According to HSE06 on r2SCAN geometries, an H that isn't a hydroxyl's at an O vacancy holding one H (charge 0; with one electron trapped on metals) in a-InGaZnO₄ at a low density of 4.75 g/cm³ (remark: not checked against measurements; a learned potential made the glass; such forms are almost never the stable ones; some sites may ionize in a larger cell) has an isotropic ¹H hyperfine coupling (mean over 12 sites) of 26 MHz, an isotropic ¹H hyperfine coupling (lowest of 12 sites) of 2 MHz, an isotropic ¹H hyperfine coupling (highest of 12 sites) of 103 MHz, a scatter (1σ) of the isotropic ¹H hyperfine coupling (over 12 sites) of 34 MHz, an isotropic ¹H hyperfine coupling (mean over the 4 sites where it's bonded to 1 Ga and 1 Zn) of 9 MHz and an isotropic ¹H hyperfine coupling (mean over the 4 sites where it's bonded to 1 In and 1 Ga) of 30 MHz.
According to LAK on r2SCAN geometries, an H atom (neighbours Ga at 1.71 Å (which has 4 O), Ga at 1.92 Å (3 O), Ga at 2.02 Å (5 O); nearest O at 2.31 and 2.40 Å) at an O vacancy holding one H (charge 0; as H on metal; the missing O was bonded to 4 Ga; nearest metals Ga at 1.6 Å, Ga at 2.0 Å, Ga at 2.2 Å, Ga at 2.2 Å and Ga at 3.3 Å) in amorphous Ga₂O₃ (remark: not checked against measurements; a learned potential made the glass; it may ionize in a larger cell; this form is never the stable one in HSE06) has an isotropic ¹H hyperfine coupling of 71 MHz, a principal ¹H hyperfine value (smallest in size) of 60.0 MHz, a principal ¹H hyperfine value (middle in size) of 63.0 MHz and a principal ¹H hyperfine value (largest in size) of 91.0 MHz.